Simulation summary

[r2SCAN] triclinic FeCo3Pd (P1, #1), ordered P1 structure: magnetic moment = 1.73 μB/atom
[PBEsol] trigonal Rh7Ni2 (P-31m, #162): magnetic moment = 0.04 μB/atom
[LDA] tetragonal mercury chromite (HgCr2O4) (I4_1/amd, #141), -3% equibiaxial strain in (100): magnetic moment = 0.00 μB/atom
[LDA] cubic WIrCoCu (F-43m, #216), P = 4 GPa: magnetic moment = 0.22 μB/atom